r2SCAN meta-GGA predicts that a B–vacancy defect pair (BSi–VO) in zircon-type HfO₄Si (charge 0, Cs symmetry, atom: the defect's B, with 3 O as neighbours) has a highest single-atom vibrational wavenumber with all other atoms frozen of 1078 cm⁻¹, an Einstein-oscillator wavenumber ν̃_E for one atom vibrating along its second-stiffest axis in an otherwise rigid lattice of 958 cm⁻¹ and an Einstein wavenumber along the softest principal axis (all other atoms fixed) of 582 cm⁻¹. HSE06 ΔSCF on r2SCAN+rVV10 geometries predicts that a surface O atom (bonded to 2 Si, and to Hf of the adsorbate; 0.5 Å below the adsorbate-free surface's top heavy atom) beside intact adsorbed Hf(NEtMe)4 on amorphous SiO₂ with a surface fluorine density of 4.1 nm⁻² (adsorption density 0.69 nm⁻²) (remark: its lab check passed, but had no case like this; one small patch, and a learned potential made the glass; the surface is metastable, as it has a lower form) has an O 1s BE (vs. E_vac of the adsorbate-free surface, one-point calibration to experiment) of 538.10 eV and an E_B(O 1s) − E_B(substrate O 1s) of -0.70 eV. DD-PBE0 on HSE06 geometries gives a Be–Li defect pair (Be_Ga–Liᵢ) in monoclinic Ga₂O₃ (charge +1, spin 1/2, on the Ga site with 4 O at a mean 1.84 Å, about Cs symmetry, nucleus: Ga with 4 O at 1.82 to 1.89 Å, 4.25 Å from the atom with the most spin, mean of 2 alike) (remark: the isotropic part lacks core polarization) a Fermi contact term for ⁶⁹Ga of -5.54 MHz and a dipolar hyperfine coupling T(⁶⁹Ga) (A∥ = A_iso + 2T) of 1.01 MHz. r2SCAN on r2SCAN+rVV10 geometries gives a C atom (in C2H5; bonded to 2 H and C, and to Si of the surface) of reacted ZnEt2 (split into C2H5Zn (on Ge) and C2H5 (on Si)) on clean Si₀.₅Ge₀.₅(100)-p(2×2) with buckled dimers (adsorption density 0.82 nm⁻²) (remark: one random arrangement of the alloy; other products may be lower) a Bader effective charge of carbon in the ground state of -0.65 e, a C Bader charge (core-hole state, incl. hole charge) of -1.35 e and a gain in QTAIM electron population of the adsorbate due to the core hole (exaggerates the charge transfer) of 0.24. r2SCAN+rVV10 predicts that the etch step *ZrCl + HCl(g) → *ZrCl-Cl + H (on 1 O), where Cl is shared with Zr (HCl splitting its H-Cl bond; once the site has reacted with 1 HCl) on bare m-ZrO₂(001) (1.07 nm² supercell) (remark: not checked against measurements; the surface is metastable, as it has a lower form) has an E_ads of the reactant (negative if bound) of -0.52 eV, a ΔE_rxn from isolated reactants to product of -1.21 eV and a ΔE_min of the same dissociation, separated reactants → lowest product found, any bonding of -1.94 eV. rev-vdW-DF2 gives HI(ads) on Ir(111) at a preadsorbed hfac coverage of 1.9 nm⁻² (1.61 nm² cell, hfac: hexafluoroacetylacetonate) (remark: this method missed its lab check on clean surfaces) an energy of adsorption (negative = exothermic) of -0.78 eV. r2SCAN meta-GGA gives an O atom (bonded to 3 In; 3.26 Å from the defect) at interstitial H (charge -1; as H on metal; nearest metals In at 1.8 Å, In at 2.0 Å, In at 2.9 Å, In at 3.1 Å and In at 3.1 Å) in amorphous In2O3 (remark: not checked against measurements; a learned potential made the glass; usually not the lowest form at this charge; includes a lasting rearrangement of the glass; without the cell's charged background, about 0.2 eV higher per unit of positive charge; with the core hole its sign may differ) an O 1s binding energy shift without final-state effects, relative to the O average in the defect-free film of -0.37 eV and a defect-induced initial-state shift in the O 1s binding energy of the same atom of -0.01 eV. HSE06 hybrid DFT predicts that a vacancy of Ga next to interstitial H in zinc-blende GaP [F-43m] (charge -1, spin 1/2, about Cs symmetry, nucleus: P with 3 Ga at 2.35 to 2.36 Å, with the most spin) (remark: the isotropic part lacks core polarization) has a ³¹P principal hyperfine coupling constant (smallest in magnitude) of 184 MHz, a median-magnitude eigenvalue of A(³¹P) of 185 MHz and a largest-magnitude eigenvalue of A(³¹P) of 809 MHz. TASK on r2SCAN geometries gives substitutionally H-doped Zn₂SnO₄ (P₄₁₂₂) (3.12% of O sites, 1.5×10²¹ cm⁻³) (neutral periodic dopants (3 Zn, 1 Sn neighbours), undoped r2SCAN lattice, 1 site symmetry, no spin-orbit) (remark: not checked against measurements) a free-electron density normalized to the dopant density (n/N_dop) of 1. one-shot HSE06 on r2SCAN+rVV10 orbitals and geometries predicts that an unsupported 6-cation-layer Hf₀.₅Zr₀.₅O₂ (101) slab cleaved from the tetragonal P42/nmc phase (indexed on a 3.6 × 3.6 × 5.2 Å cell, Hf and Zr in alternate planes, with 2 H2O taken up on each face, doped with 1 Sr for Hf and 1 O vacancy per 45 Å² cell, dopants in the second cation layer at the face with the higher vacuum level before doping) (remark: not checked against measurements; includes a lasting rearrangement of the host) has a dissolution energy of rocksalt SrO with displaced host cations forming monoclinic HfO₂ of -0.505 eV per Sr. rev-vdW-DF2 predicts that OH adsorbed on Si-terminated IrSi(011) (axes b < a < c) precovered with 5.1 OH per nm² (1.57 nm² cell) (remark: this method missed its lab check on clean surfaces; the layer rearranges into a higher form than its reference, and a lower one may exist) has a ΔE_form (ref. H₂O(g) and H₂(g)) of -0.07 eV and a change in adsorbate binding energy from the clean surface (positive = weakened, negative = strengthened) of 1.18 eV. rev-vdW-DF2//r2SCAN+rVV10 predicts that the etch step (*C)SiF3 + HF(g) + H2O(g) → *CH + H2O(g) + SiF4(g) (HF breaking the last Si-C back bond, with H2O as the proton's relay; once the site has reacted with 2 HF) on 4H-SiC(0001), with one H on each top Si atom (0.98 nm² cell) (remark: not checked against measurements; may include the relief of strain in an etched pit; on the hexagonally stacked one of this polytype's two terraces) has a reaction energy ΔE_r (free reactants → free products) of -2.97 eV, a ΔE (separated reactants → adsorbed products) of -3.57 eV and an E_des (both gaseous products together) of 0.60 eV. HSE06 on r2SCAN geometries predicts that an O atom (bonded to 1 In and 2 Ga; 2.51 Å from the defect) at an O vacancy holding one H (charge -1; as H on metal; the missing O was bonded to 1 In, 1 Ga and 1 Zn; nearest metals Ga at 1.5 Å, Zn at 1.7 Å, In at 2.3 Å, Zn at 3.0 Å and Zn at 3.3 Å) in reduced-density amorphous InGaZnO₄ (ρ = 5.24 g cm⁻³) (remark: such values missed their lab check; a learned potential made the glass; it may ionize in a larger cell; metals trap two of the electrons, and in HSE06 such forms are almost never as stable as charge +1) has a nuclear quadrupole coupling constant C_Q of ¹⁷O of 6.30 MHz. DFT (PBEsol) predicts that the band of the umbrella of CH3 bonded to N (one mode per cell) at the reacting site after the step Si-H* + Hf(NEtMe)4 → Si-NEtMe* + HfH(NEtMe)3 on 2×1-reconstructed (100) face of silicon with one hydrogen atom chemisorbed on every dimer atom (1.2 nm² supercell) (remark: not checked against measurements; the product may have lower forms) has an infrared intensity per cell for polarization perpendicular to the surface of 0.3 km/mol. RPBE//r2SCAN+rVV10 predicts that the ligand transfer Cl* + Hhfac → hfac* + HCl, which hands hfac to a top Ga atom (originally bonded to 3 N and 2 Cl) on GaN(0001) with 75 % Cl coverage relative to top-layer Ga (surface unit cell of 1.05 nm²) (remark: not checked against measurements; includes a rearrangement after desorption; other bonds change too; the polar slab has an unscreened field) has a desorption energy of the gaseous reaction product of -1.03 eV. HSE06 on r2SCAN+rVV10 geometries gives a free-standing (001) film of 4 cation layers cut from polar orthorhombic (Pca21) Hf0.5Zr0.5O2 (polar axis c, Hf and Zr in alternate planes, 1×2 cell, with 1 × (O²⁻ added on the positive face and O²⁻ taken off on the negative face) per 53 Å² cell) (remark: not checked against measurements; it may have no barrier to the lower form; rough, as the bare film leaves this phase; only metastable) a (E − E_bare)/N for N charge pairs placed on the film's surfaces of 2.855 eV.